Simulation summary

We ran PBEsol ΔSCF on r2SCAN+rVV10 geometries on a surface Zr atom (bonded to 6 O, and to F of the adsorbate; 1.2 Å below the adsorbate-free surface's top heavy atom) beside intact adsorbed SF6 on clean m-ZrO₂(1̄11) (coverage 0.75 × 10¹⁴ cm⁻²) (remark: its lab check passed, but had no case like this; less sure for a transition metal in a compound) and found that its ΔBE(Zr 3d5/2) vs. the substrate peak is 0.17 eV.
When a Zr atom (bonded to 4 Cl, and to 2 N of the surface) of intact adsorbed ZrCl4 on AlN(10-10), with one NH2 on each top Al and one H on each top N (coverage 1.08 per nm²) is calculated with r2SCAN ΔSCF on r2SCAN+rVV10 geometries (remark: not checked against measurements; less sure for a transition metal in a compound), the Zr 3d5/2 binding energy shift relative to Zr bonded to 4 Cl in gas-phase ZrCl₄ is -3.15 eV, the initial-state contribution to the Zr 3d5/2 core-level shift relative to Zr bonded to 4 Cl in gas-phase ZrCl₄ is -1.98 eV and the final-state contribution to the Zr 3d5/2 core-level shift relative to Zr bonded to 4 Cl in gas-phase ZrCl₄ is -1.17 eV.
We ran r2SCAN ΔSCF on r2SCAN+rVV10 geometries on a Zr atom (in C9H24N3Zr; bonded to 3 N, and to 3 O of the surface) of the adsorbed product of the step O-H* + Zr(NEtMe)4 → O-Zr(NEtMe)3* + HNEtMe on hydroxylated α-Al₂O₃ (0001) facet with bridge-bonded OH at a surface concentration of 15.3/nm² (coverage 0.73 × 10¹⁴ cm⁻²) (remark: not checked against measurements; the product may have lower forms; less sure for a transition metal in a compound) and found that its core-level Zr 3d5/2 binding-energy shift (relative to Zr bonded to 4 N in gaseous Zr(NEtMe)4) is -0.73 eV, its initial-state part of the Zr 3d5/2 shift (relative to Zr bonded to 4 N in gaseous Zr(NEtMe)4) is -0.12 eV and its final-state (screening) part of the Zr 3d5/2 shift (relative to Zr bonded to 4 N in gaseous Zr(NEtMe)4) is -0.61 eV.
When a Zr atom (in C6H18N3Zr; bonded to 3 N, and to N of the surface) of the adsorbed product of the step Zr(NMe2)4 → Zr(NMe2)3* + NMe2* on bare TiN(100) surface (coverage 0.86 × 10¹⁴ cm⁻²) is calculated with r2SCAN ΔSCF on r2SCAN+rVV10 geometries (remark: not checked against measurements; the program warned about the relaxation's electronic state; the product may have lower forms; less sure for a transition metal in a compound), the core-level Zr 3d5/2 binding-energy shift (relative to Zr bonded to 4 N in gaseous Zr(NMe2)4, after adding the adsorbate-free surface's work function) is -2.46 eV, the initial-state part of the Zr 3d5/2 shift (relative to Zr bonded to 4 N in gaseous Zr(NMe2)4, after adding the adsorbate-free surface's work function) is 0.54 eV and the final-state (screening) part of the Zr 3d5/2 shift (relative to Zr bonded to 4 N in gaseous Zr(NMe2)4, after adding the adsorbate-free surface's work function) is -3.00 eV.
We ran r2SCAN ΔSCF on r2SCAN+rVV10 geometries on a Zr atom (bonded to 3 N and 5 C) of intact adsorbed ZrCp(NMe2)3 on bare Ge(100) in the p(2×2) buckled-dimer reconstruction (coverage 0.78 × 10¹⁴ cm⁻²) (remark: not checked against measurements; less sure, as electrons probably drifted into a level that the hole pulls down; less sure for a transition metal in a compound) and found that its zirconium 3d5/2 core-level binding-energy shift relative to gas-phase CpZr(NMe2)3 Zr bonded to 3 N and 5 C is 1.24 eV and its final-state (screening) part of the Zr 3d5/2 shift (relative to Zr bonded to 3 N and 5 C in gaseous ZrCp(NMe2)3) is -1.92 eV.